First-principles data

Within SCAN+rVV10, the (10-11) surface plane of AlB$_{2}$ (P6/mmm) (slab thickness = 18.3 Å) (remark: doubtful) is found to have a WF of 4.38 eV.

Within PBEsol, the (1 0 0) surface plane of KNaSmTaO$_{5}$ (P4/nmm) (slab thickness = 8.5 Å) (remark: doubtful: the cells may differ in a second way, such as a distortion that only some of them made, so their differences needn't come from the stated change) is found to have a WF of 2.86 eV.